Calculated properties

With r2SCAN+rVV10 with HSE06 band edges, we obtain for ScPdSb (110) [F-43m]/LaScO3 (100) [Pnma] a valence offset (film less substrate) of 3.89 eV and a conduction offset (film less substrate) of -1.55 eV.
Calculations on TiO2 (101) [I41/amd]/SnNb2O6 (100) [C2/c] with r2SCAN+rVV10 with HSE06 band edges yield a valence offset (film less substrate) of -2.72 eV and a conduction offset (film less substrate) of -1.61 eV.
Calculations on ZrW2 (110) [Fd-3m] on ZnSe (110) [F-43m] with r2SCAN+rVV10 with HSE06 band edges (remark: this method failed a lab check: a barrier's change between two metals on one substrate) yield an electron barrier of 0.335 eV and a hole barrier of 2.01 eV.
With r2SCAN+rVV10, we obtain for Cmcm HfGe2(001) on P42/mnm ZnF2(100) (remark: this method failed a lab check: work of separation) a work of separation of 1.13 J/m².
With r2SCAN+rVV10, we obtain for a Ta3S2 (010) [Aem2]/LiBr (110) [Fm-3m] junction, fit 2 a shortest distance across of 2.68 Å and an interface dipole of -0.0375 eV.
With r2SCAN+rVV10 with HSE06 band edges, we obtain for Ibam SiS2(100) on F-43m CdTe(111)B a valence offset (film less substrate) of -2.17 eV and a conduction offset (film less substrate) of 0.411 eV.
With r2SCAN+rVV10, we obtain for a NdSb (100) [Fm-3m]/CdO (100) [Fm-3m] junction (remark: this method failed a lab check: work of separation) a work of separation of 1.31 J/m².
Calculations on the GaTe monolayer/Sc (0001) interface with r2SCAN+rVV10 (remark: the sheet didn't stay whole) yield a unrelaxed work of separation of 2.86 J/m², a spacing of 2.32 Å, a work function of the contact of 3.52 eV and a change of vacuum level on adding the sheet of 0.911 eV.